DFT results

Calculations on WS$_2$ (5 ML, layer sequence AbA BcB AbA BcB AbA) (sites lettered from the bottom, anions in capitals) with HSE06 on r²SCAN+rVV10 geometries (remark: not checked against measurements) yield a computed band-gap energy of 1.69 eV.
With LDA, we obtain for Ca/O co-substituted zinc-blende AlN with cation-site Ca and anion-site O fractions of 8.33% and 8.33% respectively (stress-free, one quasi-random Al44Ca4N44O4 cell) (remark: the same calculation in HSE06 missed its lab check) a computed band-gap energy (counting any defect levels) of 2.72 eV.
With HSE06 on r²SCAN+rVV10 geometries, we obtain for Sn-doped t-Hf$_{0.5}$Zr$_{0.5}$O$_2$ (P42/nmc, 18.8% Sn on cation sites) (stress-free, one quasi-random Hf13Zr13Sn6O64 cell) (remark: not checked against measurements) a computed band-gap energy (counting any defect levels) of 5.45 eV.
With rev-vdW-DF2, we obtain for R-type (parallel) bilayer InSe with the stacking sequence AbbA BccB (under a vertical pressure of 0.5 GPa, sites lettered from the bottom, anions in capitals) (remark: not checked against measurements) a computed band-gap energy of 0.92 eV.
With PBEsol, we obtain for h-BN-like AlN with 33.3% Lu substitution on the cation sublattice, layers constrained to be planar (clamped to the wurtzite phase's (0001) plane at -3% biaxial strain, one quasi-random Al32Lu16N48 cell) (remark: the same calculation in HSE06 missed its lab check) a computed band-gap energy (counting any defect levels) of 1.94 eV.
With HSE06 on r²SCAN+rVV10 geometries, we obtain for cation-codoped polar orthorhombic ZrO$_2$ containing In (12.5% of cation sites) and Nb (12.5% of cation sites) (stress-free, one quasi-random Zr24In4Nb4O64 cell, lowest unconstrained path found for polarization reversal in 32 formula units) a computed band-gap energy (at the transition state) of 4.77 eV.
Calculations on (Sr, Ta) co-doped rutile TiO$_2$ with 1 Sr and 2 Ta on Ti sites in 8 formula units (lowest arrangement found, stress-free, space group Cm) with HSE06 on r²SCAN+rVV10 geometries (remark: not checked against measurements) yield a computed band-gap energy of 3.95 eV.
With HSE06 on r²SCAN+rVV10 geometries, we obtain for wurtzite AlN with Zn on 8.33% of the cation sites and Ta on 4.17% of the cation sites (stress-free, one quasi-random Al42Zn4Ta2N48 cell) (remark: this method missed its lab check) a computed band-gap energy (counting any defect levels) of 4.09 eV.
With r2SCAN, we obtain for wurtzite Zn$_{0.67}$Mg$_{0.33}$O doped with Y (8.33% of cation sites), charge-compensated by cation vacancies (4.17% of cation sites) (stress-free, one quasi-random Zn26Mg16Y4O48 cell) (remark: the same calculation in HSE06 missed its lab check) a computed band-gap energy (counting any defect levels) of 2.00 eV.
Calculations on Lu-doped, O-deficient tetragonal HfO$_2$ (P42/nmc) with Lu on 6.25% of cation sites and compensating vacancies on 1.56% of O sites (stress-free, one quasi-random Hf30Lu2O63 cell) with HSE06 (remark: not checked against measurements) yield a computed band-gap energy (counting any defect levels) of 6.01 eV.
With r2SCAN, we obtain for Al/Si co-doped HfO$_2$ (6.25/3.12 cat.%, antipolar o-phase, Pbca) with 1.56% of its O sites vacant for charge balance (stress-free, one quasi-random Hf29Al2SiO63 cell) (remark: not checked against measurements) a computed band-gap energy (counting any defect levels) of 4.53 eV.
Calculations on Ba-substituted perovskite SrTiO$_3$ (4 Ba on Sr sites per 8 formula units) (one quasi-random cell, (001) film clamped to the lattice of SrRuO3, space group P42mc) with DD-PBE0 on r²SCAN+rVV10 geometries (remark: not checked against measurements; for one orientation of the dopants) yield a computed band-gap energy of 3.33 eV.
Calculations on wz-GaN with a cation-site Lu concentration of 50% (stress-free, one quasi-random Ga24Lu24N48 cell) with HSE06 (remark: this method missed its lab check) yield a computed band-gap energy (counting any defect levels) of 3.11 eV.
With r2SCAN, we obtain for Gd/Sc co-doped Hf$_{0.5}$Zr$_{0.5}$O$_2$ (3.12/3.12 cat.%, antipolar o-phase, Pbca) with 1.56% of its O sites vacant for charge balance (stress-free, one quasi-random Hf15Zr15GdScO63 cell) (remark: not checked against measurements; 4f levels left out) a computed band-gap energy (counting any defect levels) of 4.05 eV.
With HSE06 on r²SCAN+rVV10 geometries, we obtain for Mg-Ti co-doped wurtzite GaN with 4.17% Mg and 4.17% Ti on the cation sites (stress-free, one quasi-random Ga44Mg2Ti2N48 cell, uniform polarization reversal through the layered hexagonal structure) a computed band-gap energy (at the transition state) of 2.81 eV.
With LDA, we obtain for Mg-Si co-doped wurtzite AlN with 16.7% Mg and 16.7% Si on the cation sites ((0001) film at +3% biaxial strain, one quasi-random Al32Mg8Si8N48 cell) (remark: the same calculation in HSE06 missed its lab check) a computed band-gap energy (counting any defect levels) of 2.86 eV.
With r2SCAN, we obtain for wurtzite AlN with O on 6.25% of the anion sites and compensating vacancies on 2.08% of the cation sites (stress-free, Al47N45O3 cell) (remark: the same calculation in HSE06 missed its lab check) a computed band-gap energy (counting any defect levels) of 3.89 eV.
Calculations on wurtzite AlN with Gd on 8.33% of the cation sites (stress-free, one quasi-random Al44Gd4N48 cell) with HSE06 (remark: this method missed its lab check; 4f levels left out) yield a computed band-gap energy (counting any defect levels) of 4.82 eV.
With HSE06 on r²SCAN+rVV10 geometries, we obtain for lanthanum-doped HfO$_2$ in the polar Pca2_1 phase, La on 6.25% of cation sites with compensating V_O on 1.56% of O sites ((111) film at -3% biaxial strain, one quasi-random Hf30La2O63 cell) (remark: not checked against measurements) a computed band-gap energy (counting any defect levels) of 5.23 eV.
With HSE06 on r²SCAN+rVV10 geometries, we obtain for a 5-layer stack of MoS2 in AbA CaC AbA CaC AbA stacking (sites lettered from the bottom, anions in capitals) (remark: not checked against measurements) a computed band-gap energy of 1.51 eV.
With HSE06 on r²SCAN+rVV10 geometries, we obtain for Ti-doped t-HfO$_2$ (P42/nmc, 12.5% Ti on cation sites) (clamped to the polar phase's (001) plane at 0% biaxial strain, in its own lowest orientation, one quasi-random Hf28Ti4O64 cell) (remark: not checked against measurements; the tetragonal cell is distorted, and is tetragonal only on average) a computed band-gap energy (counting any defect levels) of 4.96 eV.
Calculations on Zn-Nb co-doped wurtzite GaN with 4.17% Zn and 2.08% Nb on the cation sites (stress-free, one quasi-random Ga45Zn2NbN48 cell) with HSE06 on r²SCAN+rVV10 geometries (remark: this method missed its lab check) yield a computed band-gap energy (counting any defect levels) of 3.05 eV.
With DD-PBE0 on r²SCAN+rVV10 geometries, we obtain for RP Ba$_3$Ti$_2$O$_7$ ((001) film at -2% biaxial strain, space group I4/mmm) (remark: not checked against measurements) a computed band-gap energy of 3.55 eV.
Calculations on tetragonal (P42/nmc) ZrO$_2$:Nb,N with Nb at a cation-site fraction of 6.25% and N at an anion-site fraction of 3.12% (stress-free, one quasi-random Zr30Nb2O62N2 cell) with LDA (remark: not checked against measurements) yield a computed band-gap energy (counting any defect levels) of 3.31 eV.
Calculations on Gd-doped monoclinic Hf$_{0.5}$Zr$_{0.5}$O$_2$ (P21/c) with Gd on 12.5% of cation sites and charge-compensating vacancies on 3.12% of O sites (clamped to the polar phase's (001) plane at -2% biaxial strain, in its own lowest orientation, one quasi-random Hf14Zr14Gd4O62 cell) with HSE06 on r²SCAN+rVV10 geometries (remark: not checked against measurements; 4f levels left out) yield a computed band-gap energy (counting any defect levels) of 5.26 eV.
Calculations on ZrO$_2$ with the monoclinic P21/c crystal structure (clamped to the polar phase's (001) plane at +1% biaxial strain, in its own lowest orientation) with r2SCAN (remark: not checked against measurements) yield a computed band-gap energy of 4.14 eV.
Calculations on Ca-doped monoclinic HfO$_2$ (P21/c) with Ca on 3.12% of cation sites and charge-compensating vacancies on 1.56% of O sites (clamped to the polar phase's (111) plane at -1% biaxial strain, in its own lowest orientation, one quasi-random Hf31CaO63 cell) with r2SCAN (remark: not checked against measurements; the monoclinic phase is strongly distorted) yield a computed band-gap energy (counting any defect levels) of 4.37 eV.
Calculations on Al-doped monoclinic HfO$_2$ (P21/c) with Al on 12.5% of cation sites and charge-compensating vacancies on 3.12% of O sites (clamped to the polar phase's (111) plane at 0% biaxial strain, in its own lowest orientation, one quasi-random Hf28Al4O62 cell) with HSE06 on r²SCAN+rVV10 geometries (remark: not checked against measurements) yield a computed band-gap energy (counting any defect levels) of 5.41 eV.
With LDA, we obtain for polar orthorhombic (Pca21) Hf0.75Zr0.25O2 with La on 12.5% of the cation sites and compensating vacancies on 3.12% of the O sites (stress-free, one quasi-random Hf21Zr7La4O62 cell) (remark: not checked against measurements) a computed band-gap energy (counting any defect levels) of 3.77 eV.
With HSE06 on r²SCAN+rVV10 geometries, we obtain for polar orthorhombic HfO$_2$ (space group Pca2₁) ((111) film at 0% biaxial strain, uniform polarization reversal through the tetragonal structure) a computed band-gap energy (at the transition state) of 6.43 eV.
With HSE06 on r²SCAN+rVV10 geometries, we obtain for SrTiO$_3$ (perovskite, 4 f.u.) with Y-for-Ti substitution (×2) and O vacancy (×1) (lowest arrangement found, stress-free, space group Pm) (remark: not checked against measurements) a computed band-gap energy of 4.14 eV.
Calculations on polar orthorhombic (Pca21) HfO2 with Ce on 6.25% of the cation sites ((001) film at +3% biaxial strain, one quasi-random Hf30Ce2O64 cell) with HSE06 on r²SCAN+rVV10 geometries (remark: not checked against measurements) yield a computed band-gap energy (counting any defect levels) of 3.81 eV.